Calculated properties

## C₁₂H₁₆S₂ (space group Pc)
r2SCAN+rVV10 results
hole mass (at 14° from the normal to the ab plane): 3.4 m_e
hole mass (at 14° from a): 9.4 m_e

## TlGe₂Se₄ (space group Cm)
r2SCAN+rVV10 results
electrons per atom (filled shells, Se 4p): 4.4
band centre from the valence band top (filled shells, Se 4p): -2.46 eV

## LaPd (space group Pnma)
r²SCAN results
shear modulus: 17.8 GPa
Young's modulus: 49.5 GPa
Poisson ratio: 0.39
density: 7.98 g/cm³
hydrostatic bulk modulus: 71.7 GPa
universal anisotropy index: 0.48

## Sc₄SnN₃ (space group P6₃/mmc)
r²SCAN results
mean Bader basin volume (Sc): 9.7 Å³
mean Bader basin volume (Sn): 30.0 Å³
mean Bader basin volume (N): 14.6 Å³

## LiAgUCl₆ (space group P3̄1c)
r2SCAN+U results
electron density of states mass: 14 m_e
effective density of conduction states at 300 K: 1.3e+21 per cm³
distance to the next conduction band of its spin: 0.00 eV
distance to the conduction bottom of the other spin: 0.94 eV
hole mass: 5.7 m_e
hole density of states mass: 6.4 m_e

## Bi₃B₅O₁₂ (space group Pnma)
r2SCAN+rVV10 results
elastic constant (C11): 158 GPa
elastic constant (C12): 40.3 GPa
elastic constant (C13): 52.0 GPa
elastic constant (C22): 148 GPa
elastic constant (C23): 35.4 GPa
elastic constant (C33): 128 GPa

## Co3NiPt4 (space group I4/mmm)
r²SCAN results
sizes of spin moments (with spin-orbit coupling, Co): 2.18 μB
sizes of spin moments (with spin-orbit coupling, Ni): 0.94 μB
sizes of spin moments (with spin-orbit coupling, Pt): 0.39 μB
net spin moment (with spin-orbit coupling): 8.55 μB per formula unit

## Ag₂NpBr₅ (space group P1)
r2SCAN+rVV10 results
net magnetic moment: 0.50 μB/atom

## Pb2PaBr8 (space group C2/m)
r2SCAN+rVV10 results
theoretical band gap: 1.19 eV

## CsLiCl₂ (space group P4/nmm)
r2SCAN+rVV10 results
distance to the next valence band: 0.00 eV

## Ti₂CoPt (space group P2/m)
r²SCAN results
states at the Fermi level: 0.60 per eV per atom

## CuCrTiS₄ (space group Pnma)
r²SCAN results
field gradient Vzz (Cu): 1.30 ×10²¹ V/m²
field gradient's asymmetry (Cu): 0.22
quadrupole coupling size (Cu): 6.92 MHz
highest NQR line (Cu): 3.49 MHz
field gradient Vzz (Cr): -2.46 ×10²¹ V/m²
field gradient's asymmetry (Cr): 0.44

## Cs2K2OBr2 (space group I4/mmm)
r2SCAN+rVV10 results
distance to the next valence band: 0.00 eV

## C₂₀H₂₆N₄NiO₈ (space group P1̄)
r2SCAN+rVV10 shifted to the HSE06 gap results
onset of direct absorption at 1 per μm: 4.02 eV
theoretical onset above band gap: 0.54 eV
onset of direct absorption at 10 per μm: 4.10 eV
direct absorption at 589 nm: 0.00 per μm
efficiency of an ideal solar cell 0.5 μm thick by direct absorption: 0.1 %

## PtS₂ (space group R3̄m)
r2SCAN+rVV10 shifted to the HSE06 gap results
theoretical onset above band gap: 0.24 eV
onset of direct absorption at 10 per μm: 2.57 eV
direct absorption at 589 nm: 0.00 per μm
efficiency of an ideal solar cell 0.5 μm thick by direct absorption: 14.2 %

## Mn₂Pd₇Au₂ (space group Imm2)
r²SCAN results
states at Fermi level with spin-orbit coupling: 0.33 per eV per atom

## CaRhSn (space group Pnma)
r²SCAN results
colour CIELAB (L*): 76
colour CIELAB (a*): 9
colour CIELAB (b*): 7
colour CIELAB (C*): 11

## Ca₃Rh(CN)₃ (space group P6₃/m)
r²SCAN results
electron density of states mass: 0.85 m_e
effective density of conduction states at 300 K: 2e+19 per cm³
distance to the next conduction band: 0.82 eV
hole mass: 3.1 m_e
hole density of states mass: 11 m_e
effective density of valence states at 300 K: 9.1e+20 per cm³

## WFeNi₂ (space group I4̄m2)
r²SCAN results
colour CIELAB (L*): 81
colour CIELAB (a*): -2
colour CIELAB (b*): -1
colour CIELAB (C*): 2

## Ta2Pd (space group Fmmm)
r²SCAN results
resistivity times mean free path along worst axis: 12.1 ×10⁻¹⁶ Ω m²

## BaNi₅P₂ (space group Immm)
r²SCAN results
resistivity times mean free path along worst axis: 37.4 ×10⁻¹⁶ Ω m²

## YSc4Al2 (space group R-3m)
r²SCAN results
interband ε2 (0.5 eV): 60
interband ε2 (0.75 eV): 38
interband ε2 (1 eV): 33
interband ε2 (1.25 eV): 27
interband ε2 (1.5 eV): 21
interband ε2 (2 eV): 21

## BaZn₂F₇ (space group Cmmm)
r²SCAN results
mean Bader charge (Ba): 1.76 e
mean Bader charge (Zn): 1.64 e
mean Bader charge (F): -0.72 e

## Li₃Cu₃MnO₈ (space group R3̄m)
r²SCAN results
mean electron effective mass: 1.40 m_e

## Ba₃SrAu (space group Cm)
r²SCAN results
elastic constant (C44): 8.1 GPa
elastic constant (C55): 5.8 GPa
elastic constant (C66): 4.8 GPa
elastic constant (C15): -1.3 GPa
elastic constant (C25): -0.3 GPa
elastic constant (C35): 1.0 GPa

## Hf6PtSn2 (space group P-62m)
r²SCAN results
states at Fermi level with spin-orbit coupling: 0.60 per eV per atom

## CsRb2CdBr5 (space group I4/mcm)
r2SCAN+rVV10 shifted to the HSE06 gap results
refractive index at 589 nm (across c): 1.76
refractive index at 589 nm (along c): 1.78

## C₅H₆O₃ (space group P2₁/c)
r2SCAN+rVV10 results
electrons per atom (filled shells, C 2p): 2.5
band centre from the valence band top (filled shells, C 2p): -4.76 eV
electrons per atom (filled shells, H 1s): 0.7
band centre from the valence band top (filled shells, H 1s): -5.81 eV
electrons per atom (filled shells, O 2p): 4.6
band centre from the valence band top (filled shells, O 2p): -3.83 eV

## IrPd₅ (space group Cmmm)
r²SCAN results
theoretical band gap with spin-orbit coupling: 0.00 eV

## TiP₃O₉ (space group Cc)
r2SCAN+U results
hole mass (at 4° from c): 10 m_e

## Mn₃Pd₄Ag (space group Pmmm)
r²SCAN results
states at the Fermi level per eV per atom of its element (Mn 3d): 0.13
states at the Fermi level per eV per atom of its element (Pd 4d): 0.076
states at the Fermi level per eV per atom of its element (Ag 4d): 0.038

## BaAlRuO₆ (space group P312)
HSE results
theoretical band gap: 1.76 eV